Computed values

VNb₃S₄Se₄ (P3̄m1, No. 164), ε_biax = -1% in the (0001) plane / PBE+D3(BJ) / cell volume per atom: 18.7 A^3/atom